Calculated properties

With r²SCAN, we obtain for a gold dopant on a silver site in Ag$_{3}$Sn in Pm-3m (1 out of 24) a lattice constant a of 4.227 Å, a mean distance from the doped site to its 12 nearest neighbours of 2.989 Å and a change in volume per atom of 0.019 %.
Calculations on BaMgAsH in P3m1 with r²SCAN yield a lattice constant a of 4.506 Å and a lattice constant c of 5.119 Å.
Calculations on a phosphorus dopant on an antimony site (site 3 of 4) in ordered GaAs$_{0.5}$Sb$_{0.5}$ in P1 (1 out of 8) with r²SCAN yield a lattice constant a of 4.150 Å, a lattice constant b of 7.164 Å, a lattice constant c of 14.35 Å, a mean distance from the doped site to its 4 nearest neighbours of 2.424 Å and a change in volume per atom of -2.153 %.
Calculations on Zr3Au3Cu2 in P-62m with r²SCAN yield a lattice constant a of 6.899 Å and a lattice constant c of 3.491 Å.